Calculated properties

At the LAK on r²SCAN geometries level, an O atom (bonded to 2 Ga and 1 Zn; 2.73 Å from the defect) at an O vacancy holding two H (charge 0; as two H on metals; the missing O was bonded to 2 Ga and 1 Zn; nearest metals Zn at 1.9 Å, Ga at 1.9 Å, Ga at 2.1 Å, Ga at 3.0 Å and Ga at 3.1 Å) in amorphous phase of In-Ga-Zn-O with 1:1:4 cation stoichiometry (remark: such values missed their lab check; a learned potential made the glass; includes a lasting rearrangement of the glass) shows a ¹⁷O quadrupolar coupling constant C_Q of 5.17 MHz.